DFT results

We ran r2SCAN on Sc2CrO6 (I-42m) and found that its median energy of optical transitions is 5.858 eV.
We ran M06-2X on Se2O (C2, no. 5) and found that its median energy of optical transitions is 7.459 eV.
We ran r2SCAN on GaAlInN3 (Cc, no. 9) and found that its median energy of optical transitions is 7.428 eV and its formation energy referenced to the Cc phases of GaAl2N3 and GaIn2N3 is 16.86 meV per atom.
When AgLiCdSiSe3S (P1, no. 1) is calculated with r2SCAN, the median energy of optical transitions is 5.840 eV and the formation energy referenced to the I-4 phases of AgLiCdSiS4 and AgLiCdSiSe4 is 2.115 meV per atom.
We ran HSE06 on Cs2Rb4Au6SbAs3 (Pm) and found that its median energy of optical transitions is 3.754 eV.
When ordered Lu2Zr1.5Ti0.5O7 (R-3m, no. 166) is calculated with r2SCAN, the median energy of optical transitions is 8.639 eV.
We ran rSCAN on Hg2Be3Se3Te2 (Cm, no. 8) and found that its median energy of optical transitions is 4.788 eV.
We ran HLE16 on GeSeTe (I212121, no. 24) and found that its median energy of optical transitions is 3.984 eV.
When GaN is calculated with mBJ, the median energy of optical transitions is 9.218 eV.
When Ag2CuVTe4 (P-42m, no. 111) is calculated with r2SCAN, the median energy of optical transitions is 2.993 eV.
When ordered GeMgS1.5Te0.5 (Cm, no. 8) is calculated with r2SCAN, the median energy of optical transitions is 3.815 eV.
We ran HSE06 on AgCu2PS4 (Pmn21, no. 31) and found that its median energy of optical transitions is 6.718 eV.
We ran TPSSh on Sb4SiS8 (F-43m, no. 216) and found that its median energy of optical transitions is 4.420 eV.
We ran PBEsol on Ba2ZnAsSb (Cmc21, no. 36) and found that its median energy of optical transitions is 2.329 eV.
We ran r2SCAN on SnTeO5 (C2/c, no. 15) and found that its median energy of optical transitions is 8.151 eV.
When CsSr2SbO5 (Immm, no. 71) is calculated with PBEsol, the median energy of optical transitions is 8.784 eV.